Calculated properties

* adsorbate-free Ru(0001) surface, ordered monolayer of the carboxylic acid C12H24O3 (R-COOH → RCOO* + ½ H2, R = 11-hydroxyundecyl): r²SCAN+rVV10 on rev-vdW-DF2 geometries (remark: not checked against measurements; a small difference, which magnifies errors) reaction energy per additional molecule as coverage goes from 3.97 to 4.54 nm⁻² (negative if favourable) -3.0 eV, reaction energy per additional molecule as coverage goes from 4.54 to 5.29 nm⁻² (negative if favourable) -1.5 eV
* Al(N(CH3)2)2(Me-amd) on Al/Ni-terminated NiAl(110), Me-amd: N,N'-dimethylacetamidinate: r²SCAN+rVV10//rev-vdW-DF2 (remark: the same calculation in rev-vdW-DF2 missed its lab check) adsorbate binding energy (negative = attractive) -2.55 eV, ΔE_form (ref. Al(s), CH4(g), NH3(g), H2(g)) 5.22 eV